Computed values

[r2SCAN] melt-quenched amorphous InGaZnO₄ (quench rate 270 K/ps), In atom (bonded to 6 O; 3.48 Å from the defect) at an O vacancy (charge 0; the missing O was bonded to 2 In and 1 Ga; nearest metals Ga at 1.6 Å, In at 1.7 Å, In at 2.5 Å, In at 3.5 Å and In at 3.5 Å) (remark: such values missed their lab check, which had only other elements; a learned potential made the glass): quadrupole coupling C_Q of ¹¹⁵In = -207 MHz, field-gradient asymmetry η = 0.68
[LAK on r²SCAN geometries] amorphous In-Ga-Zn oxide (In:Ga:Zn = 2:1:1), In atom (bonded to 5 O; 3.79 Å from the defect) at an O vacancy holding two H (charge +2; as one H on metal and a hydroxyl; the missing O was bonded to 1 In, 1 Ga and 1 Zn; nearest metals Ga at 1.8 Å, Zn at 2.1 Å, In at 2.1 Å, Ga at 3.0 Å and Zn at 3.6 Å) (remark: such values missed their lab check, which had only other elements; a learned potential made the glass; includes a lasting rearrangement of the glass): quadrupole coupling C_Q of ¹¹⁵In = 165 MHz
[r2SCAN] amorphous In-Ga-Zn oxide (In:Ga:Zn = 5:1:3), In atom (bonded to 5 O; 3.76 Å from the defect) at an O vacancy (charge +2; the missing O was bonded to 3 In and 1 Zn; nearest metals In at 2.3 Å, In at 2.7 Å, Zn at 2.7 Å, In at 2.8 Å and In at 3.4 Å) (remark: such values missed their lab check, which had only other elements; a learned potential made the glass; includes a lasting rearrangement of the glass): quadrupole coupling C_Q of ¹¹⁵In = -237 MHz, field-gradient asymmetry η = 0.72
[HSE06 on r²SCAN geometries] amorphous mixed oxide of indium, gallium and zinc in the atomic proportions 5:1:6, In atom (bonded to 6 O at 2.10 to 2.37 Å), sample 1, generated by quenching, no defect introduced (remark: such values missed their lab check, which had only other elements; a learned potential made the glass): quadrupole coupling C_Q of ¹¹⁵In = -161 MHz
[HSE06 on r²SCAN geometries] amorphous mixed oxide of indium, gallium and zinc in the atomic proportions 2:1:3, In atom (bonded to 5 O; 3.86 Å from the defect) at an O vacancy (charge 0; the missing O was bonded to 1 In, 2 Ga and 1 Zn; nearest metals Ga at 1.5 Å, In at 1.9 Å, Zn at 2.0 Å, Ga at 2.4 Å and In at 3.2 Å) (remark: such values missed their lab check, which had only other elements; a learned potential made the glass): quadrupole coupling C_Q of ¹¹⁵In = 248 MHz
[HSE06 on r²SCAN geometries] amorphous In-Ga-Zn oxide (In:Ga:Zn = 2:1:2), In atom (bonded to 5 O at 2.09 to 2.31 Å), defect-free, quenched sample 4 (remark: such values missed their lab check, which had only other elements; a learned potential made the glass): quadrupole coupling C_Q of ¹¹⁵In = 181 MHz
[LAK on r²SCAN geometries] a-In₂O₃, In atom (bonded to 6 O; 3.56 Å from the defect) at interstitial H (charge -1; as a hydroxyl; nearest metals In at 2.3 Å, In at 2.6 Å, In at 2.7 Å, In at 2.8 Å and In at 3.0 Å) (remark: such values missed their lab check, which had only other elements; a learned potential made the glass; it may ionize in a larger cell; metals trap two of the electrons, and in HSE06 such forms are almost never as stable as charge +1; includes a lasting rearrangement of the glass): quadrupole coupling C_Q of ¹¹⁵In = 314 MHz
[HSE06 on r²SCAN geometries] amorphous mixed oxide of indium, gallium and zinc in the atomic proportions 3:1:2, In atom (bonded to 6 O; to 5 O without the defect; 2.68 Å from the defect) at interstitial H (charge -1; as a hydroxyl; nearest metals Zn at 2.4 Å, Zn at 2.4 Å, In at 2.6 Å, In at 2.7 Å and In at 2.9 Å) (remark: such values missed their lab check, which had only other elements; a learned potential made the glass; the structure isn't a minimum in HSE06; it may ionize in a larger cell; metals trap two of the electrons, and in HSE06 such forms are almost never as stable as charge +1; includes a lasting rearrangement of the glass): quadrupole coupling C_Q of ¹¹⁵In = -168 MHz